formula & case & method & remark & maximum possible log10 k∞ at 200 °C, k∞ in s⁻¹ & maximum possible log10 k∞ at 300 °C, k∞ in s⁻¹ & maximum possible log10 k∞ at 400 °C, k∞ in s⁻¹ \\
\hline
the gas-phase reaction AuMe(CNMe) → AuMe + CNMe & CNMe: methyl isocyanide & a collision-limit estimate on r²SCAN-D4//PBE0-D3(BJ) & not checked against measurements & -3.1 & 0.5 & 3.0 \\